{"formula": "CaSrPCl", "sg": "P4/mmm, #123", "xc": "PBEsol", "bulk modulus [GPa]": 44}
{"formula": "GaInSeTe", "sg": "Fmmm, #69", "xc": "PBE", "E_form [eV per atom]": -0.39}
{"formula": "tetragonal MgF2", "expt.": "band gap = 12.0 eV", "xc": "GLLB-SC", "calculated min. direct gap [eV]": 12.80}
{"formula": "ZnMg3Te4", "sg": "P-43m, #215", "xc": "PBE0@PBE", "calculated min. direct gap [eV]": 3.289}